Simulation summary

| Compound | System | Method | Remark | Result |
|---|---|---|---|---|
| all-amorphous HfO<sub>2</sub>-on-In<sub>3</sub>GaZn<sub>2</sub>O<sub>8</sub> stack | O vacancy with added NH (charge +2; 0.4 Å into the amorphous In3GaZn2O8 from the interface; nearest its centre are H at 1.7 Å, N at 1.7 Å and O at 1.9 Å) in a stack | PBEsol on HSE06 geometries | atoms' shifts narrowly missed their lab check; one small model of the interface; includes a wider rearrangement of the stack; the passivant doesn't stay bonded at the defect; a lower structure may be missing | change in initial-state O 1s binding energy caused by the defect at one atom 1.9 Å from its centre 1.27 eV; change in initial-state O 1s binding energy caused by the defect at one atom 2.2 Å from its centre 0.45 eV; change in initial-state Zn 2p binding energy caused by the defect at one atom 2.3 Å from its centre 0.41 eV; change in initial-state O 1s binding energy caused by the defect at one atom 2.4 Å from its centre 0.23 eV; change in initial-state Hf 4f binding energy caused by the defect at one atom 2.7 Å from its centre 0.14 eV; change in initial-state In 3d binding energy caused by the defect at one atom 2.7 Å from its centre 0.26 eV |
| all-amorphous Al<sub>2</sub>O<sub>3</sub>-on-InGa<sub>3</sub>Zn<sub>2</sub>O<sub>8</sub> stack | O vacancy (charge +2; 1.2 Å into the amorphous Al2O3 from the interface; nearest its centre are O at 1.6 Å, Al at 2.0 Å and O at 2.6 Å) in a stack | PBEsol on HSE06 geometries | atoms' shifts narrowly missed their lab check; one small model of the interface; includes a wider rearrangement of the stack; atoms move off their sites | change in initial-state O 1s binding energy caused by the defect at one atom 1.6 Å from its centre 0.53 eV; change in initial-state Al 2p binding energy caused by the defect at one atom 2.0 Å from its centre 0.02 eV; change in initial-state O 1s binding energy caused by the defect at one atom 2.6 Å from its centre 0.74 eV; change in initial-state O 1s binding energy caused by the defect at one atom 2.7 Å from its centre 0.44 eV; change in initial-state Al 2p binding energy caused by the defect at one atom 2.8 Å from its centre 0.43 eV; change in initial-state O 1s binding energy caused by the defect at one atom 2.8 Å from its centre 0.23 eV |
| SiO2 on 4H-SiC(1-100) | interstitial C (charge +1; spin moment 1 μB; 3.5 Å into the amorphous SiO2 from the interface; nearest its centre are C at 0.0 Å, O at 1.1 Å and O at 2.8 Å) in a stack | PBEsol on HSE06 geometries | atoms' shifts narrowly missed their lab check; one small model of the interface; atoms move off their sites | change in initial-state O 1s binding energy caused by the defect at one atom 3.4 Å from its centre 0.28 eV; change in initial-state Si 2p binding energy caused by the defect at one atom 3.4 Å from its centre 0.56 eV; defect-induced ΔE<sub>B</sub>(O 1s) (initial state, averaged over 2 atoms 3.6 Å from the defect center) 0.45 eV; change in initial-state Si 2p binding energy caused by the defect at one atom 3.6 Å from its centre 0.27 eV; change in initial-state Si 2p binding energy caused by the defect at one atom 3.7 Å from its centre 0.43 eV; change in initial-state C 1s binding energy caused by the defect at one atom 3.8 Å from its centre 0.84 eV |
| amorphous SiO2 between TaN(001) electrodes with 4.0 more O per nm² | O vacancy (3.9 Å into the amorphous SiO2 from the electrode's outer plane; nearest its centre are Si at 1.2 Å, Si at 1.5 Å and O at 2.4 Å) in a stack | PBEsol on r²SCAN geometries | atoms' shifts narrowly missed their lab check; one small model of the interface | change in initial-state O 1s binding energy caused by the defect at one atom 2.7 Å from its centre 0.00 eV; change in initial-state O 1s binding energy caused by the defect at one atom 2.9 Å from its centre 0.10 eV; change in initial-state O 1s binding energy caused by the defect at one atom 3.2 Å from its centre -0.03 eV; change in initial-state Si 2p binding energy caused by the defect at one atom 3.3 Å from its centre -0.06 eV; change in initial-state Si 2p binding energy caused by the defect at one atom 3.5 Å from its centre 0.02 eV; change in initial-state O 1s binding energy caused by the defect at one atom 3.6 Å from its centre -0.07 eV |
| all-amorphous HfO<sub>2</sub>-on-InGaZnO<sub>4</sub> stack | interstitial H (charge +1; 4.0 Å into the amorphous InGaZnO4 from the interface; nearest its centre are H at 0.0 Å, O at 1.0 Å and O at 1.5 Å) in a stack | PBEsol on HSE06 geometries | atoms' shifts narrowly missed their lab check; one small model of the interface | change in initial-state O 1s binding energy caused by the defect at one atom 2.9 Å from its centre 0.23 eV; change in initial-state O 1s binding energy caused by the defect at one atom 3.2 Å from its centre 0.35 eV; change in initial-state In 3d binding energy caused by the defect at one atom 3.2 Å from its centre 0.22 eV; defect-induced O 1s BE shift without final-state effects (mean of 2 atoms 3.3 Å from the defect center, lower signed value of the 2 site types there) 0.15 eV; defect-induced ΔE<sub>B</sub>(O 1s) (initial state, one atom 3.3 Å from the defect center, higher of 2 distinct values there) 0.29 eV; change in initial-state In 3d binding energy caused by the defect at one atom 3.4 Å from its centre 0.32 eV |